Neutral Vac_O (next to 2 Ca and 4 Mg) in Ca₃MgO₄ in P4/mmm (32-atom simulation cell) was studied in HSE06, where its computed max. energy gap near E_F equals 2.781 eV and its computed E_LUMO − E_HOMO equals 1.740 eV.